Computed values

| Compound | Method | Remark | Result |
|---|---|---|---|
| P-3m1 SiTe2(0001) on P-4m2 AlGaAs2(112) [zincblende (110)] | r2SCAN+rVV10 | this method failed a lab check: work of separation | work of separation 0.316 J/m² |
| body-centered cubic lithium (110)/Co2Si-type dinickel germanide (101) stack | r2SCAN+rVV10 | - | work of separation 2.25 J/m²; shortest distance across 2.48 Å; contact potential -1.59 eV |
| rhombohedral cesium oxide (0001)/rhombohedral alumina (0001) stack | r2SCAN+rVV10 | - | work of separation 1.38 J/m²; shortest distance across 1.70 Å; interface dipole -0.909 eV |
| bixbyite thulium oxide (110)/monoclinic hafnium trisulfide (001) stack | r2SCAN+rVV10 | - | work of separation 0.541 J/m²; shortest distance across 2.95 Å; interface dipole 0.0445 eV |
| Fm-3m Cu(100) on P4/nmm CaHCl(001) | r2SCAN+rVV10 | this method failed a lab check: work of separation | work of separation 0.385 J/m² |
| cubic lead selenide (110)/cubic copper tantalum sulfide (110) stack | r2SCAN+rVV10 | - | work of separation 0.756 J/m²; shortest distance across 2.36 Å; interface dipole -0.339 eV |
| Pnnm PtGe2(010) on R-3m Ge4As2Te7(0001) | r2SCAN+rVV10 | this method failed a lab check: work of separation | work of separation 0.625 J/m² |
| 3C-Ag (110)/body-centered cubic tantalum (110) stack, fit 2 | r2SCAN+rVV10 | - | work of separation 3.00 J/m²; shortest distance across 2.76 Å; contact potential -0.812 eV |
| α-Ga (001)/tetragonal Hf₃Si₂ (100) stack | r2SCAN+rVV10 | - | work of separation 3.27 J/m²; shortest distance across 2.48 Å; contact potential 0.842 eV |
| hexagonal cadmium sulfide (0001)A/rhombohedral antimony telluride (0001) stack | r2SCAN+rVV10 | - | work of separation 0.176 J/m²; shortest distance across 2.44 Å; interface dipole 0.304 eV |
| I4/mmm MoSi2(001) on P213 PtAl(100) | r2SCAN+rVV10 | - | work of separation 2.58 J/m²; shortest distance across 2.26 Å; contact potential 0.0502 eV |
| face-centered cubic rhodium (110)/tetragonal Ti₅Te₄ (110) stack | r2SCAN+rVV10 | - | work of separation 2.77 J/m²; shortest distance across 2.39 Å; contact potential 0.644 eV |